Simulation summary

Compound, Case, Functional, Remark, Bader charge on the reacting H atom in the transition state [e]
hydroxylated wurtzite ZnO(0001) with 5.6 bridging OH/nm², "reaction O-H* + O-Zn(OH)* → (O)2Zn* + H2O (condensation; following O-H* + ZnMe2 → O-ZnMe* + CH4 and then O-ZnMe* + H2O → O-Zn(OH)* + CH4; the grafted Zn is bonded to one O and one OH of the surface), 1.08 nm² slab cell", r2SCAN+rVV10, the polar slab has an unscreened field, 0.63